Calculations on CdAlAsSe (P3m1) with r2SCAN meta-GGA yield a density of 4.79 g/cm³, an energy above competing phases of 18 meV/atom and a cohesive energy of 3.19 eV/atom.